Simulation summary

crystal, symmetry, case, theory, remark, solution energy of Mo relative to bulk Mo and bulk Ti [eV]
TiSi₂, "Fddd, #70", Mo substituting for Ti, r²SCAN, not checked against measurements, 0.13